First-principles data

We ran transition-state theory on optB88-vdW//r²SCAN+rVV10 (no better than guessing on published processes) on the initial uptake of RuO4 with no inhibitor on Si(110), with one H on each top Si atom versus amorphous SiO2 with 4.1 OH per nm² (precursor at 10 Pa) (remark: r2SCAN+rVV10 missed its lab check on sticking probabilities; first steps on ideal surfaces, not a film's selectivity; one patch of a glass that a learned potential made; the limits are for a further step that takes 1 s or no time; the slab has a lower form; this approach missed its lab check on selectivity; uptake on H-terminated Si(110) may be too low) and found that its lower limit of log10 of the uptake rate on H-terminated Si(110) over that on SiO2 (150 °C) is 9.4, its lower limit of log10 of the uptake rate on H-terminated Si(110) over that on SiO2 (250 °C) is 7.9, its lower limit of log10 of the uptake rate on H-terminated Si(110) over that on SiO2 (350 °C) is 6.9, its upper limit of log10 of the uptake rate on H-terminated Si(110) over that on SiO2 (150 °C) is 21.5, its upper limit of log10 of the uptake rate on H-terminated Si(110) over that on SiO2 (250 °C) is 20.0 and its upper limit of log10 of the uptake rate on H-terminated Si(110) over that on SiO2 (350 °C) is 18.9.